Computed values

Formula; Symmetry; Method; Atomic volume [Å³/atom]
AuY2Se; R-3m, no. 166; r²SCAN; 25.1
Sc5Mg4; I4/mmm; GGA-PBEsol; 23.0
pyrite-type CdSe2; Pa-3; r2SCAN+rVV10; 24.4
Pt2Sr; Fd-3m, no. 227; r2SCAN+rVV10; 19.6
K8As2Te; Immm, no. 71; r2SCAN+rVV10; 35.2
Ga3VO7; R3m; r²SCAN; 11.9
silicon sesquitelluride; P-31m, no. 162; r2SCAN+D4; 28.5
Pr4SiSe3; I4/mmm, no. 139; r²SCAN; 27.8